[HSEsol] SrCuAsF [P4/nmm], +3.38% shear strain between [100] and [001]: DOS within ~0.2 eV of EF = 0.287 states/eV per atom, E(ε) − E(0) = 2.606 meV atom⁻¹, shear stress τ = 1.428 GPa
[r2SCAN+rVV10] Ca2NiAuN [P4/mmm, No. 123] (remark: doubtful: the average over energy may be far from the value at the Fermi level itself, and can even change the other way): DOS within ~0.2 eV of EF = 0.456 states/eV per atom
[HSEsol] beta-Sn, (100) plane strained biaxially by +2.4%, remaining dimensions unchanged: DOS within ~0.2 eV of EF = 0.440 states/eV per atom, average vF = 13.74 10⁵ m/s
[HSE12s] Au3In [Pmmn], +1.5% biaxial strain in the (001) plane: DOS within ~0.2 eV of EF = 0.275 states/eV per atom, average in-plane normal stress (+ tensile, − compressive) = 1.984 GPa
[HSE06] Al2Ni3In [R-3m, No. 166]: DOS within ~0.2 eV of EF = 0.219 states/eV per atom
[rev-vdW-DF2] NbMoSe3Te [P3m1, No. 156], (0001) biaxial strain, ε = -3%: DOS within ~0.2 eV of EF = 0.552 states/eV per atom, E(ε) − E(0) = 23.89 meV atom⁻¹, average in-plane normal stress (+ tensile, − compressive) = -5.801 GPa
[HSE06] CoMn [R-3m, No. 166]: DOS within ~0.2 eV of EF = 0.683 states/eV per atom, average vF = 4.619 10⁵ m/s
[WC] SrCa2Au3 [P4/mmm, No. 123]: DOS within ~0.2 eV of EF = 0.658 states/eV per atom
[LDA] IrNiIn4 [P4/mmm, No. 123]: DOS within ~0.2 eV of EF = 0.473 states/eV per atom
[rev-vdW-DF2+SOC] VNiPt2 [P4/mmm, No. 123]: DOS within ~0.2 eV of EF = 1.017 states/eV per atom, largest local spin magnetic moment μ_spin = 1.151 μ_B, largest single-atom μ_orb (magnitude) = 0.027 μ_B
[r2SCAN+rVV10] TaMoSi [Cmcm, No. 63]: DOS within ~0.2 eV of EF = 0.465 states/eV per atom
[r2SCAN+rVV10] MnPt5 [Cmmm, No. 65], (010) biaxial strain, ε = -2%: DOS within ~0.2 eV of EF = 0.734 states/eV per atom, near-EF spin polarization = 20.90 %, largest local spin magnetic moment μ_spin = 4.140 μ_B
[WC] ZnPdP [F-43m, No. 216]: DOS within ~0.2 eV of EF = 0.435 states/eV per atom, average vF = 7.118 10⁵ m/s
[HSE06] MgSn5 [P-62m]: DOS within ~0.2 eV of EF = 0.502 states/eV per atom
[MGGAC] Hf2TiRh [P4/mmm, No. 123], at the lattice parameters of Hf2MnRh: DOS within ~0.2 eV of EF = 1.015 states/eV per atom, average vF = 3.254 10⁵ m/s
[PBEsol] Ti2TaSb [P4/mmm, No. 123]: DOS within ~0.2 eV of EF = 0.703 states/eV per atom, average vF = 3.466 10⁵ m/s, G_Hill = 80.59 GPa, Hill-averaged Young's modulus = 204.8 GPa, elastic stiffness c11 = 227.8 GPa, elastic stiffness c12 = 120.4 GPa